{"compound": "tetragonal HfV3Pt4", "space_group": "No. 107", "method": "r2SCAN meta-GGA", "DOS within ~0.4 eV of EF [states/eV per atom]": 0.786, "highest zone-center phonon frequency of the computed cell [cm^-1]": 263.6}
{"compound": "monoclinic Mg6Zr2NbPb3", "space_group": "No. 12", "method": "r2SCAN meta-GGA", "DOS within ~0.4 eV of EF [states/eV per atom]": 0.492}
{"compound": "orthorhombic W3Mo6MnCr2", "space_group": "No. 44", "method": "DFT-LDA", "DOS within ~0.4 eV of EF [states/eV per atom]": 0.806}
{"compound": "TiN", "space_group": "Cmcm", "system": "on the lattice of MoN", "method": "r²SCAN+SOC", "DOS within ~0.4 eV of EF [states/eV per atom]": 0.595}
{"compound": "orthorhombic GdPd2In", "space_group": "No. 71", "method": "r2SCAN meta-GGA", "DOS within ~0.4 eV of EF [states/eV per atom]": 0.542, "spin polarisation near the Fermi level [%]": 2.63, "maximum spin magnetic moment on a single atom [μB]": 7.122}
{"compound": "Mg3Pb4S7", "space_group": "R-3m", "system": "+1.5% uniaxial strain along [0001]", "method": "r²SCAN+SOC", "DOS within ~0.4 eV of EF [states/eV per atom]": 0.050}
{"compound": "theta-tantalum nitride", "method": "vdW-DF2", "DOS within ~0.4 eV of EF [states/eV per atom]": 0.059}
{"compound": "LaNiO3", "space_group": "R-3c", "method": "HSE06 hybrid DFT", "DOS within ~0.4 eV of EF [states/eV per atom]": 0.082, "spin polarisation near the Fermi level [%]": 100, "maximum spin magnetic moment on a single atom [μB]": 1.171}
{"compound": "hexagonal BaPt4Au", "space_group": "No. 187", "method": "DFT (PBEsol)", "DOS within ~0.4 eV of EF [states/eV per atom]": 0.663, "shear modulus (VRH average) [GPa]": 69.26, "VRH-averaged elastic modulus E [GPa]": 181.7, "highest zone-center phonon frequency of the computed cell [cm^-1]": 201.7, "energy of mixing ΔE_mix (reference states: BaPt5 and BaAu5, both in space group P6/mmm) [meV atom⁻¹]": -5.724, "Voigt-Reuss-Hill Poisson ratio ν_VRH": 0.312}
{"compound": "tetragonal SrNi2Si2", "space_group": "No. 139", "method": "r2SCAN meta-GGA", "DOS within ~0.4 eV of EF [states/eV per atom]": 0.557}
{"compound": "orthorhombic CrMoRu", "space_group": "No. 74", "method": "HSE12s", "DOS within ~0.4 eV of EF [states/eV per atom]": 0.609, "shear modulus (VRH average) [GPa]": 120.7, "VRH-averaged elastic modulus E [GPa]": 317.5, "highest zone-center phonon frequency of the computed cell [cm^-1]": 397.4, "energy of mixing ΔE_mix (reference states: Cr2Ru and Mo2Ru, both in space group Fd-3m) [meV atom⁻¹]": -17.93, "Voigt-Reuss-Hill Poisson ratio ν_VRH": 0.316}
{"compound": "monoclinic Sn2Te2S", "space_group": "No. 12", "method": "vdW-DF2", "remark": "doubtful: the cells may differ in a second way, such as a distortion that only some of them made, so their differences needn't come from the stated change", "DOS within ~0.4 eV of EF [states/eV per atom]": 0.587, "highest zone-center phonon frequency of the computed cell [cm^-1]": 144.1}
{"compound": "monoclinic Ga4Al2N4SbP", "space_group": "No. 8", "system": "biaxially strained by +3% in the (100) plane, cell otherwise fixed", "method": "SOGGA", "DOS within ~0.4 eV of EF [states/eV per atom]": 0.181, "total energy per atom referenced to zero strain [meV atom⁻¹]": 24.41, "mean in-plane stress σ∥ (positive = tensile) [GPa]": 8.608}
{"compound": "cubic AgCuSb", "space_group": "No. 216", "method": "r2SCAN meta-GGA", "DOS within ~0.4 eV of EF [states/eV per atom]": 0.365}
{"compound": "orthorhombic NbPt2", "space_group": "No. 71", "method": "N12", "DOS within ~0.4 eV of EF [states/eV per atom]": 0.589}
{"compound": "Co3Pt3Ni2", "space_group": "Fmmm", "method": "PBEsol+SOC", "DOS within ~0.4 eV of EF [states/eV per atom]": 1.288, "maximum spin magnetic moment on a single atom [μB]": 1.920, "maximum absolute m_orb over all atomic sites [μB]": 0.098}
{"compound": "tetragonal CrCo2In", "space_group": "No. 139", "method": "DFT (PBEsol)", "DOS within ~0.4 eV of EF [states/eV per atom]": 1.159, "spin polarisation near the Fermi level [%]": 65.69, "maximum spin magnetic moment on a single atom [μB]": 1.730}
{"compound": "orthorhombic ZrMoSi", "space_group": "No. 62", "method": "DFT (PBEsol)", "DOS within ~0.4 eV of EF [states/eV per atom]": 0.472, "shear modulus (VRH average) [GPa]": 106.0, "VRH-averaged elastic modulus E [GPa]": 268.4, "Voigt-Reuss-Hill Poisson ratio ν_VRH": 0.266, "speed of sound (longitudinal, polycrystalline) [km s⁻¹]": 6.794, "transverse acoustic velocity vT in polycrystalline form [km s⁻¹]": 3.834}
{"compound": "tetragonal ZrZnAl2", "space_group": "No. 123", "method": "DFT (PBEsol)", "DOS within ~0.4 eV of EF [states/eV per atom]": 0.257}
{"compound": "cubic CoRh3Si8", "space_group": "No. 221", "method": "r²SCAN+rVV10", "DOS within ~0.4 eV of EF [states/eV per atom]": 0.295}
{"compound": "monoclinic La6SbAs3Se2", "space_group": "No. 5", "method": "r2SCAN meta-GGA", "DOS within ~0.4 eV of EF [states/eV per atom]": 0.352}
{"compound": "Ca3YLu2Ni6", "space_group": "Cmmm", "method": "DFT (PBEsol)", "DOS within ~0.4 eV of EF [states/eV per atom]": 0.583}
{"compound": "cubic Ni3PdSi8", "space_group": "No. 221", "method": "r²SCAN+rVV10", "DOS within ~0.4 eV of EF [states/eV per atom]": 0.260}
{"compound": "monoclinic HfZrAl", "space_group": "No. 6", "method": "r2SCAN meta-GGA", "DOS within ~0.4 eV of EF [states/eV per atom]": 0.674, "highest zone-center phonon frequency of the computed cell [cm^-1]": 333.8, "energy of mixing ΔE_mix (reference states: Zr2Al and Hf2Al, both in space group P-62m) [meV atom⁻¹]": 14.13}
{"compound": "cubic ordered Mg1.75Zn0.25Sn", "space_group": "No. 215", "method": "r2SCAN meta-GGA", "DOS within ~0.4 eV of EF [states/eV per atom]": 0.111}
{"compound": "GdY3Ir6Ga2", "space_group": "R3m", "method": "r2SCAN meta-GGA", "DOS within ~0.4 eV of EF [states/eV per atom]": 0.579, "spin polarisation near the Fermi level [%]": 2.04, "highest zone-center phonon frequency of the computed cell [cm^-1]": 268.9, "maximum spin magnetic moment on a single atom [μB]": 7.097, "energy of mixing ΔE_mix (reference states: Y2Ir3Ga and Gd2Ir3Ga, both in space group R-3m) [meV atom⁻¹]": 1.209}
{"compound": "tetragonal ordered Ba0.5Ca1.5Zn", "space_group": "No. 99", "method": "r²SCAN+SOC", "DOS within ~0.4 eV of EF [states/eV per atom]": 0.822}
{"compound": "monoclinic Fe2CoB2", "space_group": "No. 10", "method": "PBEsol+SOC", "DOS within ~0.4 eV of EF [states/eV per atom]": 0.921, "maximum spin magnetic moment on a single atom [μB]": 1.776, "maximum absolute m_orb over all atomic sites [μB]": 0.078}
{"compound": "tetragonal ZrScAg8", "space_group": "No. 83", "method": "rVV10", "DOS within ~0.4 eV of EF [states/eV per atom]": 0.327}
{"compound": "hexagonal aluminum diboride (AlB2)", "space_group": "No. 191", "method": "DFT-LDA", "DOS within ~0.4 eV of EF [states/eV per atom]": 0.122}
{"compound": "MgSc2Zn", "space_group": "Cmmm", "method": "r2SCAN meta-GGA", "DOS within ~0.4 eV of EF [states/eV per atom]": 0.849}
{"compound": "BaAg2", "space_group": "P6/mmm", "method": "optB88-vdW", "DOS within ~0.4 eV of EF [states/eV per atom]": 0.430}